{"formula": "a-HfO2 with a surface OH coverage of 6.7 per nm²", "case": "reaction O-H* + Ru(EtCp)(dmpd) → O-Ru(EtCp)* + Hdmpd (Ru(EtCp)(dmpd) = (2,4-dimethylpentadienyl)(ethylcyclopentadienyl)ruthenium), A = 1.19 nm², P = 10 Pa", "xc": "transition-state theory on HSE06-D3(BJ)//r2SCAN+rVV10", "remark": "r2SCAN+rVV10 missed its lab check on sticking probabilities; one patch of a glass that a learned potential made", "log10(net TOF / s⁻¹) at 150 °C, without competing reactions": -6.4, "log10(net TOF / s⁻¹) at 250 °C, without competing reactions": -3.0, "log10(net TOF / s⁻¹) at 350 °C, without competing reactions": -2.2, "log10(net TOF / s⁻¹) at 450 °C, without competing reactions": -2.2}
{"formula": "amorphous Si3N4 with 4.3 NH2 and 4.3 NH per 100 Å² of surface", "case": "reaction [C5H7O2]* + MoCp2H2 → H* + [C5H7O2]MoH(C5H5)2 (MoCp2H2 = bis(cyclopentadienyl)dihydridomolybdenum) at a full inhibitor layer of acetylacetone (enol) (bound by Hacac + NH2* → C5H7O2* + NH3; 3.4 per nm²), A = 1.16 nm², P = 10 Pa", "xc": "transition-state theory on HSE06-D3(BJ)//r2SCAN+rVV10", "remark": "not checked against measurements; a structure isn't fully relaxed; from a constrained structure, not a true saddle; its edge-sharing tetrahedra may be unusually reactive; one patch of a glass that a learned potential made; the final products' energy is unknown; the slab has a lower form; with estimated vibrations", "log10(net TOF / s⁻¹) at 150 °C, without competing reactions": -70.9, "log10(net TOF / s⁻¹) at 250 °C, without competing reactions": -57.7, "log10(net TOF / s⁻¹) at 350 °C, without competing reactions": -48.7}
{"formula": "methylated amorphous SiO2 (a model of SiOCH), with 2.8 Si-CH3 and 1.4 OH per nm²", "case": "reaction O-H* + Ru(tmm)(CO)3 → O-Ru(CO)3(tmm·H)* (Ru(tmm)(CO)3 = tricarbonyl(trimethylenemethane)ruthenium) at a full inhibitor layer of pivalic acid (bound by tBuCOOH + OH* → C5H9O2* + H2O; 0.7 per nm²), 1.45 nm² cell, gas at 10 Pa", "xc": "transition-state theory on optB88-vdW//r2SCAN+rVV10", "remark": "not checked against measurements; one patch of a glass that a learned potential made; the product can fall back, so it assumes a further step that takes 1 s; the slab may have a lower form; with estimated vibrations", "log10(net TOF / s⁻¹) at 150 °C, without competing reactions": -10.4, "log10(net TOF / s⁻¹) at 250 °C, without competing reactions": -11.1, "log10(net TOF / s⁻¹) at 350 °C, without competing reactions": -11.5}
{"formula": "a-Al2O3 with a surface OH coverage of 7.2 per nm²", "case": "reaction O-H* + Ru(tmm)(CO)3 → O-Ru(CO)3(tmm·H)* (Ru(tmm)(CO)3 = tricarbonyl(trimethylenemethane)ruthenium) at a full inhibitor layer of acetic acid (bound by AcOH + OH* → C2H3O2* + H2O; 5.4 per nm²), less one molecule per cell,, A = 1.11 nm², P = 10 Pa", "xc": "transition-state theory on optB88-vdW//r2SCAN+rVV10", "remark": "not checked against measurements; one patch of a glass that a learned potential made; the product can fall back, so it assumes a further step that takes 1 s; the reference layer relaxed to a lower form; the slab has a lower form; with estimated vibrations", "log10(net TOF / s⁻¹) at 150 °C, without competing reactions": -22.5, "log10(net TOF / s⁻¹) at 250 °C, without competing reactions": -20.9, "log10(net TOF / s⁻¹) at 350 °C, without competing reactions": -19.8}
{"formula": "bare W(110) slab", "case": "reaction Hf(NO3)4 → HfN4O12* (with its ring open) at a full inhibitor layer of (dimethylamino)trimethylsilane (bound by SiMe3(NMe2) → SiC5H14N* + ½ H2; 2.0 per nm²), A = 1.48 nm², P = 10 Pa", "xc": "transition-state theory on r2SCAN+rVV10", "remark": "not checked against measurements; an upper limit; other bonds change too; the adsorbed precursor is ionized, so this holds only at about one per cell; the inhibitors move aside, over an unknown barrier; with estimated vibrations", "log10(net TOF / s⁻¹) at 150 °C, without competing reactions": 4.1, "log10(net TOF / s⁻¹) at 250 °C, without competing reactions": 4.0, "log10(net TOF / s⁻¹) at 350 °C, without competing reactions": 4.0}
{"formula": "bare Ru(0001) slab", "case": "reaction Ru(chd)(CO)3 → Ru(chd)(CO)2* + CO* (Ru(chd)(CO)3 = tricarbonyl(1,3-cyclohexadiene)ruthenium) at a full inhibitor layer of pyridine (bound by pyridine → pyridine*; 2.5 per nm²), less one molecule per cell,, A = 1.57 nm², P = 10 Pa", "xc": "transition-state theory on optB88-vdW//r2SCAN+rVV10", "remark": "not checked against measurements; from a constrained structure, not a true saddle; other bonds change too; with estimated vibrations", "log10(net TOF / s⁻¹) at 150 °C, without competing reactions": 4.2, "log10(net TOF / s⁻¹) at 250 °C, without competing reactions": 4.1, "log10(net TOF / s⁻¹) at 350 °C, without competing reactions": 4.1}
{"formula": "a-TiO2 with a surface OH coverage of 4.1 per nm²", "case": "reaction Ru(tmm)(CO)3 → Ru(tmm)(CO)2* + CO (Ru(tmm)(CO)3 = tricarbonyl(trimethylenemethane)ruthenium) at a full inhibitor layer of trimethoxy(propyl)silane (bound by Si(nPr)(OMe)3 + H* → SiC5H13O2* + CH4O; 2.0 per nm²), less one molecule per cell,, A = 1.46 nm², P = 10 Pa", "xc": "transition-state theory on rev-vdW-DF2//r2SCAN+rVV10", "remark": "not checked against measurements; an unconfirmed saddle; one patch of a glass that a learned potential made; with estimated vibrations", "log10(net TOF / s⁻¹) at 150 °C, without competing reactions": -17.7, "log10(net TOF / s⁻¹) at 250 °C, without competing reactions": -14.5, "log10(net TOF / s⁻¹) at 350 °C, without competing reactions": -12.3}